Calculated properties

Crystal	Symmetry	Case	Functional	Remark	Surface energy [J/m²]	experimental value
SnSi2CGe2 (010)	No. 44	7.7 Å film	PET-OMAD-S (machine-learned potential)	-	1.05	-
Na2MnN2	P-3m1	(11-20) surface, 8.9 Å film	DFT-r2SCAN	doubtful: it includes the strain energy of another functional's geometry	0.06	-
Ru2Sb2TeS (001)	No. 4	12.0 Å film	PET-MAD-S 1.6 (machine-learned potential)	-	1.59	-
Sc2Ni2Sn (100)	No. 127	7.0 Å film	PET-OMat-S (machine-learned potential)	-	1.33	-
CuP2 (110)	No. 14	10.6 Å film	DFT-PBE	doubtful: it includes the strain energy of another functional's geometry	0.75	-
ordered Hf0.5Zr0.5Si (100)	No. 11	15.9 Å film	DFT-r2SCAN	doubtful: it includes the strain energy of another functional's geometry	1.90	-
TiAlAs (010)	No. 43	6.7 Å film	PET-OMat-S (machine-learned potential)	-	1.36	-
KF	Fm-3m	(001) surface, 16.3 Å film	DFT-PBEsol	-	0.26	-
In2NP	P3m1	(11-20) surface, 7.8 Å film	PET-OMAD-S (machine-learned potential)	-	0.49	-
ordered Zn0.5Cd0.5O (110)	No. 123	9.2 Å film	PBEsol+D4	-	0.75	-
Pd3Zn (0001)	No. 194	9.0 Å film	DFT-PBE	-	1.21	-
Li2CaGeO4 (100)	No. 121	10.3 Å film	DFT-PBEsol	-	1.02	-
chalcopyrite-type ZnGeP2 (110)	-	5.8 Å film	DFT-PBEsol	-	0.91	-
CaCuP (11-20)	No. 194	6.0 Å film	DFT-r2SCAN	-	1.27	-
gamma-CuCl (110)	-	7.5 Å film	r2SCAN+D3(BJ)	doubtful: it includes the strain energy of another functional's geometry	0.22	-
AuBe (001)	No. 198	9.3 Å film	PET-MAD-S 1.6 (machine-learned potential)	-	1.23	-
LaOF (110)	No. 216	8.2 Å film	SevenNet-0+D3(BJ) (machine-learned potential)	-	0.85	-
CoCuAl2 (110)	No. 123	4.0 Å film	DFT-r2SCAN	doubtful: it includes the strain energy of another functional's geometry	1.71	-
Al3P2As (11-20)	No. 156	9.8 Å film	DFT-PBEsol	-	0.91	-
MgSiO3 (100)	No. 12	20.7 Å film	DFT-PBEsol	-	1.13	-
TiTaRe2 (110)	No. 225	8.9 Å film	DFT-PBE	-	3.02	-
HfZrCN	R3m	(11-20) surface, 6.5 Å film	DFT-PBEsol	-	3.35	-
ordered PbTe0.5Se0.5 (110)	No. 26	16.1 Å film	DFT-PBEsol	doubtful	0.15	-
SiC	P63/mmc	(10-10) surface, 5.0 Å film	DFT-PBE	doubtful: it includes the strain energy of another functional's geometry	2.60	SiC (hexagonal, P63mc): mean surface energy = 3 J/m²